Calculated properties

monoclinic RbMnF4·H2O (C2/c); r²SCAN+U; per-atom electron population of the occupied Rb(4p) states: 6.0; centroid of the occupied Rb 4p PDOS (E_VBM = 0): -8.67 eV; per-atom electron population of the occupied Mn(3d) states: 4.8; centroid of the occupied Mn 3d PDOS (E_VBM = 0): -3.57 eV; per-atom electron population of the occupied O(2p) states: 5.0; centroid of the occupied O 2p PDOS (E_VBM = 0): -4.32 eV
tetragonal NbCrMnO6 (P4_2nm); r²SCAN+U; per-atom electron population of the occupied Mn(3d) states: 4.7; centroid of the occupied Mn 3d PDOS (E_VBM = 0): -4.56 eV; per-atom electron population of the occupied Cr(3d) states: 4.0; centroid of the occupied Cr 3d PDOS (E_VBM = 0): -2.22 eV; per-atom electron population of the occupied Nb(4d) states: 2.5; centroid of the occupied Nb 4d PDOS (E_VBM = 0): -4.58 eV
VCoRuAl (F-43m); r²SCAN; per-atom electron population of the occupied Al(3p) states: 2.4; normalized first moment of the occupied Al 3p projected density of states about EF: -3.84 eV
tetragonal Sn2ScY2 (P4/mbm); r²SCAN; per-atom electron population of the occupied Y(4d) states: 2.1; normalized first moment of the occupied Y 4d projected density of states about EF: -1.76 eV; per-atom electron population of the occupied Sc(3d) states: 1.6; normalized first moment of the occupied Sc 3d projected density of states about EF: -1.22 eV; per-atom electron population of the occupied Sn(5s) states: 1.3; normalized first moment of the occupied Sn 5s projected density of states about EF: -7.67 eV
triclinic Mo2FeSe4 (P-1); r²SCAN; per-atom electron population of the occupied Fe(3d) states: 6.8; centroid of the occupied Fe 3d PDOS (E_VBM = 0): -1.87 eV; per-atom electron population of the occupied Mo(4d) states: 5.2; centroid of the occupied Mo 4d PDOS (E_VBM = 0): -2.92 eV; per-atom electron population of the occupied Se(4p) states: 4.3; centroid of the occupied Se 4p PDOS (E_VBM = 0): -3.40 eV
Mn2Pd3Au2 (C2/m); r²SCAN; per-atom electron population of the occupied Mn(3d) states: 5.4; normalized first moment of the occupied Mn 3d projected density of states about EF: -3.33 eV; per-atom electron population of the occupied Pd(4d) states: 9.4; normalized first moment of the occupied Pd 4d projected density of states about EF: -2.70 eV; per-atom electron population of the occupied Au(5d) states: 9.7; normalized first moment of the occupied Au 5d projected density of states about EF: -4.76 eV
orthorhombic CdEu2P2 (Cmc2_1); r²SCAN+rVV10; per-atom electron population of the occupied Eu(5d) states: 1.6; per-atom electron population of the occupied Eu(4f) states: 6.9; normalized first moment of the occupied Eu 4f projected density of states about EF: -0.35 eV; per-atom electron population of the occupied Cd(4d) states: 9.9; normalized first moment of the occupied Cd 4d projected density of states about EF: -9.81 eV; per-atom electron population of the occupied P(3p) states: 4.0
cubic PbAuHo (F-43m); r²SCAN; per-atom electron population of the occupied Ho(5d) states: 2.1; normalized first moment of the occupied Ho 5d projected density of states about EF: -2.92 eV; per-atom electron population of the occupied Au(5d) states: 9.5; normalized first moment of the occupied Au 5d projected density of states about EF: -5.60 eV; per-atom electron population of the occupied Pb(6s) states: 1.6; normalized first moment of the occupied Pb 6s projected density of states about EF: -9.21 eV
tetragonal GaBa5Si2 (I4/mcm); r²SCAN; per-atom electron population of the occupied Ba(5p) states: 6.0; normalized first moment of the occupied Ba 5p projected density of states about EF: -14.19 eV; per-atom electron population of the occupied Ga(4s) states: 1.7; normalized first moment of the occupied Ga 4s projected density of states about EF: -5.41 eV; per-atom electron population of the occupied Ga(4p) states: 3.2; normalized first moment of the occupied Ga 4p projected density of states about EF: -0.79 eV
tetragonal Sc2Ba3O5Se (P4/mmm); r²SCAN; per-atom electron population of the occupied Ba(5p) states: 5.9; centroid of the occupied Ba 5p PDOS (E_VBM = 0): -11.74 eV; per-atom electron population of the occupied Sc(3d) states: 1.3; centroid of the occupied Sc 3d PDOS (E_VBM = 0): -3.04 eV; per-atom electron population of the occupied O(2p) states: 5.1; centroid of the occupied O 2p PDOS (E_VBM = 0): -2.55 eV
C18H14N4 (P-1); r²SCAN+rVV10; per-atom electron population of the occupied C(2p) states: 2.8; centroid of the occupied C 2p PDOS (E_VBM = 0): -4.68 eV; per-atom electron population of the occupied H(1s) states: 0.7; centroid of the occupied H 1s PDOS (E_VBM = 0): -5.39 eV; per-atom electron population of the occupied N(2p) states: 3.5; centroid of the occupied N 2p PDOS (E_VBM = 0): -2.86 eV
rhombohedral CuGdO2 (R-3m); r²SCAN; per-atom electron population of the occupied Gd(5d) states: 1.2; centroid of the occupied Gd 5d PDOS (E_VBM = 0): -3.61 eV; per-atom electron population of the occupied Gd(4f) states: 7.1; centroid of the occupied Gd 4f PDOS (E_VBM = 0): -3.29 eV; per-atom electron population of the occupied Cu(3d) states: 9.6; centroid of the occupied Cu 3d PDOS (E_VBM = 0): -0.98 eV